Formula & Symmetry & Method & Distance to the convex hull [meV/atom] & Cohesion energy [eV/atom] & D$_{calc}$ [g/cc] & measured \\
\hline
As2 La1 & P2$_{1}$/c & r2SCAN+rVV10 & 0.0 & 4.70 & 6.37 & As2 La1 (high-temperature As2 La1 type (above 750 C), C2/c): density 6.389 g/cm³ (B2/b setting, gamma = 135.16 deg, X-ray diffraction) \\